DFT results

Formula & Space group & Case & Method & Remark & Result \\
\hline
baddeleyite-type HfO$_2$ & - & C on the O site paired with a Cu interstitial defect & r²SCAN & C_O–Cu_i(+7) may not be converged; C_O–Cu_i(+5) may not be converged; a level of C_O–Cu_i may be missing & (+7/+5) charge transition level above the VBM 1.10 eV \\
Sr$_5$Co$_2$N$_4$(001) & P4/ncc & terminated by 4 Sr, with 4 N beneath, from the bulk band edges & HSE06 & The ionisation energy lies outside the usual range, so it may be wrong & electron affinity χ 0.9 eV \\
CaZnOS & P6$_3$mc & Ca vacancy & r2SCAN with HSE06 band edges & - & 300 K emission peak width (FWHM) for capture of a CBM electron by the -1 charge state 0.49 eV \\
zircon-type TaBO$_4$(112) & - & O-terminated, with O and TaB beneath, from the bulk band edges & HSE06 & - & electron affinity χ 3.8 eV \\
Ca$_3$CuIrO$_6$ & C2/c & neutral Ca vacancy, Wyckoff site 8f, x = 0.19, y = 0.42, z = 0.38, Ca-rich chemical potential & r²SCAN & - & unrelaxed defect formation energy 7.27 eV; net moment change 0.0 μB \\
BaGa$_2$SiS$_6$(010) & P1 & S-terminated, with Ga beneath, from the bulk band edges & HSE06 & - & valence band maximum below the vacuum level 7.7 eV \\
W$_2$MoSe$_6$ & P$\bar{6}$m2 & Mo vacancy & r2SCAN+rVV10 with HSE06 band edges & - & unpaired-spin count for q = -1 3 \\
Ca2ZrTiSi2O10 & P-1 & N on O's site, site 2i at 0.39 0.24 0.57 & r2SCAN with HSE06 band edges & - & unpaired-spin count for q = +3 0.00; unpaired-spin count for q = +2 1; unpaired-spin count for q = +1 0.00; unpaired-spin count for q = -1 0.00 \\
TaIrSi(100) & Pnma & Ir-terminated, with Si beneath & r²SCAN & - & vacuum work function 4.9 eV \\
ordered Ga$_{0.5}$Al$_{0.5}$F$_3$ & R$\bar{3}$ & Mg on the Al site & r2SCAN with HSE06 band edges & further charges may be stable & 300 K emission peak width (FWHM) for capture of a CBM electron by the 0 charge state 0.89 eV \\
Nd$_{10}$S$_{19}$ & P4$_2$/n & As on the S site, 8g site at (0.08, 0.61, 0.75), under growth conditions most favorable to the defect & r2SCAN with HSE06 band edges & further charges may be stable & defect formation energy at the valence band maximum (q = +1) 0.39 eV; defect formation energy at the valence band maximum (q = -1) 1.39 eV \\
Sn3(P2O7)2 & P21/c & (11-1) surface, ending in O over SnO, P and SnO, from the bulk band edges & HSE06 & - & valence band maximum below the vacuum level 7.6 eV \\
Y$_2$ScInS$_6$ & R3 & Sm on the Y site, position 3a, x/a = 0, y/b = 0, z/c = 0.5 & r2SCAN with HSE06 band edges & 4f levels left out & (+2/0) charge transition level above the VBM 0.31 eV; (+2/0) charge transition level below the CBM 2.34 eV \\
β-OsP$_4$(11$\bar{2}$) & - & terminated by 2 P, with 3 P beneath & r²SCAN & - & vacuum work function 5.1 eV \\
SnGe$_2$O$_6$(110) & C2/c & O-terminated, with O and Sn beneath, from the bulk band edges & HSE06 & - & electron affinity χ 4.6 eV \\
ordered MgTe$_{0.5}$Se$_{0.5}$(010) & Cm & Mg$_2$TeSe-terminated, with Mg$_2$TeSe beneath & r2SCAN+rVV10 & - & direction-averaged surface stress (tensile positive) 0.1 N/m \\